Calculated properties

- MnRh6Ga5 [Cmmm]: r2SCAN meta-GGA (remark: metallic, and in good metals electrons carry most of the heat) Pugh's ratio B/G 2.28, speed of sound (longitudinal) 5.63 km/s, vt 2.96 km/s, Debye velocity 3.31 km/s, Debye temperature 413 K, κ_min 1.1 W/m-K
- Ge₂NiRhY [I4̄m2]: r2SCAN meta-GGA dNN(Ni–Ge) 2.41 Å, dNN(Rh–Ge) 2.41 Å, dNN(Y–Ge) 3.12 Å
- LiNaO₃Pt [P2₁/m]: r2SCAN + spin-orbit coupling VB spin splitting 0.00 meV, valence-band linear Rashba/Dresselhaus spin-splitting coefficient 0.00 eV Å, energy separation of the spin-split conduction bands 0.00 meV, conduction-band spin-splitting coefficient α 0.00 eV Å
- CuNiPd₂ [Fm3̄m]: r2SCAN meta-GGA R at λ = 450 nm 62 %, R at λ = 550 nm 67 %, R at λ = 633 nm 70 %, R at λ = 650 nm 70 %
- C₁₄H₁₅N₅O [P1̄]: r2SCAN + spin-orbit coupling VB spin splitting 0.00 meV, valence-band linear Rashba/Dresselhaus spin-splitting coefficient 0.00 eV Å, energy separation of the spin-split conduction bands 0.00 meV, conduction-band spin-splitting coefficient α 0.00 eV Å
- BaPdHfSe3 [Cmcm]: r2SCAN meta-GGA DOS effective mass md* of the conduction band 1.3 mₑ, conduction-band effective DOS at 300 K 3.7e+19 per cm³, energy separation between the two lowest conduction bands 0.00 eV, mh 0.61 mₑ, mh* (DOS) 1.5 mₑ, valence-band effective DOS at 300 K 4.4e+19 per cm³
- Ni₃Pd₂Se₈ [C2/m]: r2SCAN meta-GGA absorption cross section per unit volume of a small sphere in water from 400 to 700 nm 18 μm²/μm³, absorption cross section per unit volume of a small sphere in water from 700 to 1350 nm 5.3 μm²/μm³
- Cl₈Pb₂Sn [C2/m]: r2SCAN+rVV10 electron effective mass along b 0.48 mₑ, me* at 27° from the ab-plane normal 2.2 mₑ, electron effective mass at 6° from [101̄] 7.7 mₑ